Calculated properties

GaMgPd<sub>2</sub> (P6<sub>3</sub>/mmc, No. 194); optPBE-vdW; DOS near E<sub>F</sub> (about ±0.4 eV): 0.392 states/eV per atom
CuIr<sub>3</sub>Zn<sub>4</sub> (I4/mmm, No. 139), lithium replacing zinc, 6.25% Li; r2SCAN+SOC; DOS near E<sub>F</sub> (about ±0.4 eV): 0.451 states/eV per atom
cubic perovskite SrFeO3 (Pm-3m), Ge substituting for Fe, 12.5% Ge; r2SCAN+rVV10; DOS near E<sub>F</sub> (about ±0.4 eV): 0.134 states/eV per atom; spin polarization near E<sub>F</sub>: 35.55 %; total spin moment m<sub>s</sub> of the cell: 27.67 μ_B; largest single-site spin moment (m<sub>max</sub>): 3.480 μ_B
CoO<sub>2</sub>Pt delafossite, rhenium replacing cobalt, 1 in 7; LDA (remark: doubtful); DOS near E<sub>F</sub> (about ±0.4 eV): 0.491 states/eV per atom; spin polarization near E<sub>F</sub>: -3.16 %; total spin moment m<sub>s</sub> of the cell: 2.281 μ_B
Co<sub>2</sub>Si<sub>2</sub>Zr (I4/mmm, No. 139); r2SCAN-L; DOS near E<sub>F</sub> (about ±0.4 eV): 0.559 states/eV per atom
AsLa<sub>6</sub>Sb<sub>2</sub>Te<sub>3</sub> (P-1, No. 2), neutral tellurium-on-antimony antisite defect, 36-atom cell; HSE06; DOS near E<sub>F</sub> (about ±0.4 eV): 0.366 states/eV per atom
Ti6ZnBi (Pm-3), neutral Bi-on-Zn antisite, 32-atom cell; r²SCAN; DOS near E<sub>F</sub> (about ±0.4 eV): 1.336 states/eV per atom
Au<sub>5</sub>Cr<sub>3</sub> (Cmmm, No. 65); GGA-PBEsol (remark: not the ground state; doubtful: it relaxed to a cell whose proportions differ from the given one's by over 8%); DOS near E<sub>F</sub> (about ±0.4 eV): 0.835 states/eV per atom; spin polarization near E<sub>F</sub>: 42.71 %; G<sub>VRH</sub>: 34.62 GPa; Hill Young's modulus E<sub>H</sub>: 95.84 GPa; maximum zone-centre vibrational frequency of the computational cell: 236.0 1/cm; largest single-site spin moment (m<sub>max</sub>): 3.682 μ_B
Al<sub>3</sub>Ti<sub>2</sub>Zn<sub>3</sub> (Pmmm, No. 47), neutral aluminum vacancy (site 2 of 3), 32-atom cell; OFR2 (remark: doubtful: the average over energy may be far from the value at the Fermi level itself, and can even change the other way); DOS near E<sub>F</sub> (about ±0.4 eV): 0.443 states/eV per atom
La2CuZn4Ga3 (C222), Ag substituting for Zn (site 3 of 3), 1 in 12; AM05; DOS near E<sub>F</sub> (about ±0.4 eV): 0.457 states/eV per atom
Ti5NbAl6 (Immm); TM; DOS near E<sub>F</sub> (about ±0.4 eV): 0.790 states/eV per atom
BiPt<sub>28</sub>Si<sub>41</sub> (P-6, No. 174); r²SCAN; DOS near E<sub>F</sub> (about ±0.4 eV): 0.268 states/eV per atom
Ga<sub>9</sub>Hf<sub>2</sub>Mg (P4/mmm, No. 123); r2SCAN+SOC; DOS near E<sub>F</sub> (about ±0.4 eV): 0.364 states/eV per atom
GaIr<sub>3</sub>La<sub>2</sub> (R-3m, No. 166), neutral gallium-on-iridium antisite defect, 24-atom cell; HSE06; DOS near E<sub>F</sub> (about ±0.4 eV): 0.416 states/eV per atom
Mg<sub>3</sub>Si<sub>2</sub> (P4/mbm, No. 127), aluminum replacing silicon, 1 in 16; GGA-PBEsol; DOS near E<sub>F</sub> (about ±0.4 eV): 0.283 states/eV per atom
Mg4CuIn (C2/c), Li substituting for Mg (13-fold site), 1 in 16; HSE06; DOS near E<sub>F</sub> (about ±0.4 eV): 0.304 states/eV per atom